DFT results

the 180° domain wall on (110) in tetragonal PbTiO3, at -2% biaxial strain across the polar axis by r2SCAN+rVV10 → d_mean(Pb) inside a domain 2.622 angstrom, d_mean(Ti) inside a domain 1.914 angstrom, mean bond distance around Pb atoms at the domain wall 2.662 angstrom, mean bond distance around Ti atoms at the domain wall 1.911 angstrom, average bond distance around Pb in the transition state of domain-wall migration 2.731 angstrom, average bond distance around Ti in the transition state of domain-wall migration 1.950 angstrom